amorphous HfO$_{2}$ with no terminating surface groups, tricarbonyl(trimethylenemethane)ruthenium adsorbed on a full inhibitor layer of aniline (bound by aniline → C6H6N* + H*; 1.7 per nm²), less one molecule per cell,, slab cell with a surface area of 1.19 nm²; transition-state theory on r²SCAN+rVV10 (remark: not checked against measurements; one patch of a glass that a learned potential made; the reference layer relaxed to a lower form; with estimated vibrations); Arrhenius E$_{des}$ for intact molecular desorption at 250 °C: 1.07 eV; log₁₀ of the Arrhenius prefactor for desorption of the intact molecule, in s⁻¹, at 250 °C: 17.9; log10 of the rate coefficient for molecular desorption in s⁻¹ at 150 °C: 5.1; log10 of the rate coefficient for molecular desorption in s⁻¹ at 250 °C: 7.6; log10 of the rate coefficient for molecular desorption in s⁻¹ at 350 °C: 9.2